crystal	symmetry	case	method	remark	result
Ca2Pd3Sb4	I4/mmm, no. 139	r2SCAN structure	PBEsol + Boltzmann transport with a constant relaxation time	the same calculation in r2SCAN missed its lab check on Hall coefficients for a constant mean free path; a component's sign depends on the scattering that is assumed; may not be converged; so anisotropic that a polycrystal's value can lie far from the mean	ordinary R_H (B ∥ a, B → 0, 295 K) 2.55 ×10⁻¹⁰ m³/C; 295 K low-field ordinary Hall coefficient (B along c, electrons negative, holes positive) -2.54 ×10⁻¹⁰ m³/C; ordinary Hall coefficient R_0 in the weak-field limit at 295 K, averaged over directions (negative for electron-like carriers) 0.852 ×10⁻¹⁰ m³/C
gas-phase dissociative electron attachment e⁻ + ClO3F → ClO2F⁻ (much stretched) + O	-	-	r²SCAN-D4//ωB97X-D3(BJ)	not checked against measurements	0 K thermochemical threshold energy -0.05 eV
gaseous Ir(CO)3	-	name: tricarbonyliridium	binary-encounter-Bethe (BEB) theory on Hartree-Fock orbitals with an ωB97M-V threshold	not checked against measurements; Hartree-Fock's electronic state may differ from DFT's	total EI cross section (50 eV) 11.7 Å²; total EI cross section (70 eV) 12.9 Å²; total EI cross section (100 eV) 13.1 Å²; total EI cross section (200 eV) 11.1 Å²; total EI cross section (500 eV) 6.86 Å²; total EI cross section (1000 eV) 4.26 Å²
C	Fd-3m, no. 227	substitutional Y, neutral, 1 unpaired electron	r²SCAN + T-matrix and Boltzmann transport	this method missed its lab check; leaves out scattering by the defect's spin or reorientation; rough, as a distortion around the defect is nearly unstable	κ_ph (T = 300 K, n_def = 1 × 10¹⁷ cm⁻³) 2310 W m-1 K-1; phonon heat conductivity for 1 × 10¹⁸ defects per cubic centimetre at 300 K 2110 W m-1 K-1; phonon thermal conductivity at 300 K and a defect density of 1 × 10¹⁹ cm⁻³ 1280 W m-1 K-1; 300 K lattice thermal conductivity at a defect density of 1E20 cm-3 327 W m-1 K-1
a shorted capacitor of wurtzite AlN (0001) between IrAl(110) electrodes	-	8 cation planes thick, CsCl-type IrAl strained to fit the film, abrupt single-domain model, polarized from bottom to top, with one N moved from the film's outermost layer into the electrode at the top interface, one per 83 Å², neutral cell	RPBE on r²SCAN+rVV10 geometries	not checked against measurements; the electrode is strained by up to 5.8%	E(N moved into electrode) − E(N on its original site) 4.56 eV
amorphous Al2O3 with 7.2 OH/nm²	-	reaction O-H* + AlMe2(OiPr) → O-AlMe2* + iPrOH (AlMe2(OiPr) = isopropoxodimethylaluminium) at a full inhibitor layer of (dimethylamino)trimethylsilane (bound by SiMe3(NMe2) + H* → SiC3H9* + C2H7N; 2.7 per nm²), less one molecule per cell,, 1.11 nm² cell, gas at 10 Pa	transition-state theory on ωB97M-V//r²SCAN+rVV10	not checked against measurements; one patch of a glass that a learned potential made; the slab has a lower form; with estimated vibrations	log10 of the net rate per site in s⁻¹ at 150 °C, ignoring competing reactions 4.4; log10 of the net rate per site in s⁻¹ at 250 °C, ignoring competing reactions 4.3; log10 of the net rate per site in s⁻¹ at 350 °C, ignoring competing reactions 4.3
reaction Mo(OAc)3(g) → Mo(OAc)2(g) + OAc(g)	-	-	PBE0-D3(BJ)//ωB97X-D3(BJ)	not checked against measurements	bond strength (BDE, 0 K) 3.96 eV
BH2OC(CH3)(CHC(CH3)(O)) on the (111) surface of nickel	-	-	rev-vdW-DF2	this method missed its lab check on binding energies	free energy of adsorption with harmonic vibrational contributions at 200 °C and 10 Pa -0.10 eV; free energy of adsorption with harmonic vibrational contributions at 300 °C and 10 Pa 0.21 eV; free energy of adsorption with harmonic vibrational contributions at 400 °C and 10 Pa 0.51 eV
Al(acac)I2 adsorbed on Al/Co-terminated CoAl(110)	-	acac: acetylacetonate	detailed balance with unit sticking on rev-vdW-DF2	this method missed its lab check on binding energies; an adsorbate has partly split; some starts fell apart, so it may be short-lived	log10 of the desorption rate constant in s⁻¹ at 200 °C -17.1; log10 of the desorption rate constant in s⁻¹ at 300 °C -11.0; log10 of the desorption rate constant in s⁻¹ at 400 °C -6.7
the gas-phase dissociation FeO(OH)⁻ → Fe(OH)⁻ + O	-	-	ωB97M-V//ωB97X-D3(BJ)	not checked against measurements; unsure, as CCSD(T) disagrees	D(0 K) 5.26 eV
Co(CO)3(NO) on an unpassivated Si(100) wafer surface, p(2×2) with buckled dimers	-	coverage 0.85 per nm², intact	r²SCAN+rVV10	-	adsorption-induced change in vacuum level, ΔE_vac 0.08 eV
reaction Ru(EtCp)* + O* → Ru(cyclo[C(CHCH3)CHCHCHCH])* + OH* on Ru(10-11)	-	-	rev-vdW-DF2	this method puts whole depositions too far uphill	reaction energy with each species adsorbed separately 0.12 eV
bare Mo(110)	-	reaction benzaldehyde → C7H5O* + H* (by C-H scission), 1.12 nm² cell	optB88-vdW//r²SCAN+rVV10	not checked against measurements	energy of the adsorbed products relative to the separated reactants, with surface annealing -4.14 eV
amorphous Ta2O5 with 4.7 OH per nm²	-	reaction O-H* + Ru(tmm)(CO)3 → O-Ru(CO)3(tmm·H)* (Ru(tmm)(CO)3 = tricarbonyl(trimethylenemethane)ruthenium) at a full inhibitor layer of (dimethylamino)trimethylsilane (bound by SiMe3(NMe2) + H* → SiC3H9* + C2H7N; 3.9 per nm²), 1.27 nm² cell, gas at 10 Pa	transition-state theory on ωB97M-V//r²SCAN+rVV10	not checked against measurements; a structure isn't fully relaxed; from a constrained structure, not a true saddle; one patch of a glass that a learned potential made; the final products' energy is unknown; the slab has a lower form; with estimated vibrations	log10 of the net rate per site in s⁻¹ at 150 °C, ignoring competing reactions -65.7; log10 of the net rate per site in s⁻¹ at 250 °C, ignoring competing reactions -53.3; log10 of the net rate per site in s⁻¹ at 350 °C, ignoring competing reactions -44.8
OH-terminated β-Ga2O3(010) with 5.8 terminal and 5.8 bridging hydroxyls per nm²	-	C atom (in C9H24HfN3; bonded to 3 H and N; one of 3 alike) of the adsorbed product of the step O-H* + Hf(NEtMe)4 → O-Hf(NEtMe)3* + HNEtMe, coverage 0.73 per nm²	r²SCAN on r²SCAN+rVV10 geometries	the product may have lower forms	ground-state q_Bader(C) 0.41 e; Bader charge of C with the core hole (hole charge included) -0.79 e; Bader electron gain ΔN of the adsorbate in response to core ionization (overestimates the transferred charge) 0.11; initial-state ΔBE(C 1s) range across like atoms (max − min) 0.27 eV
amorphous InGaZnO4	-	O atom (of a hydroxyl; neighbours In at 2.23 Å (which has 5 O), In at 2.31 Å (6 O), In at 2.34 Å (3 O); H at 0.977 Å; 0.98 Å from the defect) at interstitial H (charge -1; as a hydroxyl; nearest metals In at 2.5 Å, In at 2.5 Å, In at 2.6 Å, Zn at 2.9 Å and Ga at 3.1 Å)	LAK on r²SCAN geometries	such values missed their lab check; a learned potential made the glass; metals trap two of the electrons, and in HSE06 such forms are almost never as stable as charge +1; includes a lasting rearrangement of the glass	¹⁷O NMR quadrupolar coupling parameter C_Q -5.34 MHz; EFG tensor asymmetry 0.25
the gas-phase oxidative addition Ru(Me-amd)2(CO) + H2 → RuH2(Me-amd)2(CO)	-	Me-amd: N,N'-dimethylacetamidinate	ωB97X-D3(BJ)	a species has a lower, rearranged form	d(H–H) of the cleaved bond in the product 2.77 Å; residual Mayer bond order of the cleaved H-H bond in the product 0.00; Ru–H internuclear separation for the product's new bond 1.60 Å; Hirshfeld atomic charge q(Ru) in the product 0.42 e
β-Si3N4(0001) with F and NH coverages of 6.0 and 6.0 nm⁻², respectively	-	ligand transfer F* + Sn(acac)2 → acac* + SnF(acac), which hands acac to a top Si atom (originally bonded to 3 N and 1 F), 1.50 nm² cell	RPBE//r²SCAN+rVV10	not checked against measurements	ΔE_ads before reaction (negative if bound) 0.44 eV; E(adsorbed products) − E(separated reactants) 1.63 eV; energy of the separated products relative to the separated reactants, in the most stable surface configuration found 0.82 eV
m-HfO2 (-111) slab in vacuum (P21/c, 6 cation layers)	-	bare, doped with 2 Dy for Hf and 1 O vacancy per 44 Å² cell, dopants in the second cation layer	r²SCAN on r²SCAN+rVV10 geometries	the same calculation in r2SCAN+rVV10 missed its lab check	segregation energy from the film's middle (negative if favorable) -0.308 eV per Dy
gaseous Ni(C2H4)(CO)2	-	name: dicarbonyl(ethylene)nickel	r²SCAN-D4//ωB97X-D3(BJ)	not checked against measurements; the double hybrid and the other functionals disagree	vertical ionization potential 8.51 eV; ionization energy (adiabatic) 8.36 eV
L12 Al3Sc Σ5 (210)[001] STGB containing P substituted for Sc	-	0.89 solute atoms per nm²	PBEsol + Landauer transport	the same calculation in r2SCAN missed its lab check on pure metals' clean boundaries; may not be converged	change in specific resistance relative to the clean grain boundary 0.4 fΩ m²; area-specific resistance 1.88 fΩ m²; mean electron reflectance 52.1 %; Landauer G/A 0.2770 ×10¹⁵ S/m²
gas-phase dissociation Hf(OiPr)3 → Hf(OiPr)2 + OiPr	-	-	PBE0-D3(BJ)//ωB97X-D3(BJ)	not checked against measurements	bond strength (BDE, 0 K) 4.94 eV
O-terminated TiN(111) (1 ML of O on the sites of the next N layer, with H on one third of the O atoms)	-	N atom (in C2H8N, which has no bond to the surface; bonded to 2 H and 2 C; donating 2 H bonds to O) of reacted HNMe2 (turned into C2H8N (with H from the slab, with no bond to the surface)), coverage 1.08 per nm²	r²SCAN on r²SCAN+rVV10 geometries	an idealized termination; other products may be lower; the hole is probably overscreened in this small cell; a charge-transfer final state, so the main line may lie higher	Bader charge of N with the core hole (hole charge included) -1.24 e; Bader electron gain ΔN of the adsorbate in response to core ionization (overestimates the transferred charge) 0.47
electron-induced heterolytic cleavage of gas-phase AsI into the As cation and the I anion	-	-	PBE0-D3(BJ)//ωB97X-D3(BJ)	not checked against measurements; an atom's spin-orbit lowering may be too small	0 K thermochemical threshold energy 9.07 eV
otherwise H-covered Ge(001)-2×1	-	reaction Cl* + H* → HCl(g) (recombinative desorption) with one atom from each of two neighbouring top atoms that aren't dimerised (GeH-Cl and GeH-H), 2.56 nm² cell	r²SCAN+rVV10	-	ZPE contribution to the activation energy -0.13 eV; change in zero-point energy on reaction to the separated products -0.06 eV
m-Hf0.5Zr0.5O2 (110) slab in vacuum (P21/c, 8 cation layers)	-	Hf and Zr in alternate planes, with 1 H2O taken up on each face per 38 Å² cell	r²SCAN+rVV10	not checked against measurements; sensitive to the arrangement of H	layer-averaged cation Bader charge (cation layer 7, numbered from the side with the higher vacuum level) 2.66 e; layer-averaged cation Bader charge (cation layer 8, numbered from the side with the higher vacuum level) 2.62 e
Ni + Se system (two neutral atoms in free space)	-	lowest electronic state found, head-on collision, by centre-of-mass energy	scalar-relativistic CCSD(T)	not checked against measurements; less sure, as one determinant describes the pair poorly	minimum internuclear distance at a collision energy of 1 eV 1.630 Å
gas-phase dissociative ionization e⁻ + CuCp(PMe3) → Cu(PMe3) + Cp⁺ + 2 e⁻	-	-	B2GP-PLYP-D3(BJ)//ωB97X-D3(BJ)	not checked against measurements	0 K thermochemical threshold energy 12.09 eV
bare WC(0001), ending in W	-	reaction Ru(EtCp)2 → C14H17Ru* + H* (by C-H scission; Ru(EtCp)2 = bis(ethylcyclopentadienyl)ruthenium), 0.88 nm² cell, gas at 10 Pa	transition-state theory on r²SCAN+rVV10	this method missed its lab check on sticking probabilities; crowded by its periodic images; the adsorbed molecule has a nearly broken bond	E_a(from adsorbed state, 250 °C) in the Arrhenius rate law 0.51 eV; log10 of the forward prefactor in s⁻¹ at 250 °C, with the adsorbed state as the initial state 14.1; log10 of the forward rate constant from the adsorbed state (s⁻¹) at 250 °C 9.1
Ta	Im-3m, no. 229	in uniaxial strain normal to (110), lateral lattice held	PBEsol	-	true stress at 1.2% tensile strain 3.51 GPa; true stress at 3% tensile strain 8.30 GPa; true stress at 6% tensile strain 15.2 GPa
CoSi2	Fm-3m	free-standing 4.91 nm thick (111) film, 48 atomic layers, both faces Si-terminated and cut 0.77 Å above the next Co layer, 300 K, current along [10-1]	r2SCAN	not checked against measurements	ballistic conductance divided by width (G_b/W) 47.3 G₀/nm; Sharvin conductance per unit area 0.746 ×10¹⁵ S/m²; (G_bal/A)/(G_bal/A)_bulk 0.934; conductivity relative to bulk at the same constant relaxation time 0.781
oxygen vacancy in TiN(001)/m-ZrO2(010)/TiN(001) stack with 5.5 extra O atoms per nm²	-	7.1 Å from the electrode's outer plane at interface 1, in the monoclinic ZrO2, at a site bonded to 4 Zr, 9.2×10¹³ per cm²	r2SCAN	one site in one model; includes a wider rearrangement of the stack; a lone defect's would differ; not checked against measurements	defect formation energy for electrons exchanged with the electrode Fermi level, with respect to O2 molecules 6.16 eV; energy change for transferring the O from this site into the electrode in place of an inner N, which shifts towards or into the interface (negative when favourable) 5.29 eV; O scavenging energy, site to pre-existing electrode N vacancy (negative if favorable) 1.30 eV; energy cost of taking O from this site to the nearer interface (negative = energy gain) 4.23 eV